compound; case; method; remark; result
TaN(100) (cubic, clean, distorted); "C atom (bonded to N and 3 C; one of 2 alike) of intact adsorbed W(NtBu)2(NMe2)2, coverage 0.65 per nm²"; r2SCAN ΔSCF on r2SCAN+rVV10 geometries; "not checked against measurements; the thin slab distorts; the surface is metastable, as it has a lower form; the slab is probably too thin, so it may be 0.4 eV off; at best metastable, as a reacted form is lower; a bond of the surface opens"; initial-state part of the C 1s shift (relative to C bonded to N and 3 C in gaseous W(NtBu)2(NMe2)2, after adding the adsorbate-free surface's work function) 0.45 eV
NH2/H-terminated Si(100)-(2×1) (one of each per dimer, all NH2 on the same side of the dimer row); "C atom (in CO2; bonded to 2 O, and to Si of the surface) of reacted CO2 (inserted into a surface Si-Si bond), coverage 0.85 per nm²"; r2SCAN ΔSCF on r2SCAN+rVV10 geometries; "not checked against measurements; other products may be lower"; C 1s initial-state shift vs. C bound to 2 O in CO2(g) -1.89 eV
pristine tungsten (110) substrate; "C atom (bonded to 3 H and C; one of 2 alike) of intact adsorbed SiMe3(NEt2), coverage 0.88 per nm²"; r2SCAN ΔSCF on r2SCAN+rVV10 geometries; not checked against measurements; initial-state part of the C 1s shift (relative to C bonded to 3 H and C in gaseous SiMe3(NEt2), after adding the adsorbate-free surface's work function) 1.96 eV